Calculated properties

[PW91] BiSb3Se2Te3S, two-dimensional (2D) nanosheet (remark: doubtful: it includes the strain energy of another functional's geometry): E_mix (reference: BiSb3Se2Te4 and BiSb3Se2S4 sheets of the same type) = 8.464 meV/atom